Computed values

## bare α-quartz SiO2(0001), closed by siloxane bridges, band of the symmetric C-H stretch of CH3 bonded to Si (3 modes per cell) at the reacting site after the step SiMe3(NMe2) → SiMe3* + NMe2*, 1.4 nm² cell
r2SCAN+rVV10 results
remark: not checked against measurements; the product may have lower forms
infrared intensity I$_⊥$ (per cell, field perpendicular to the surface plane): 11 km/mol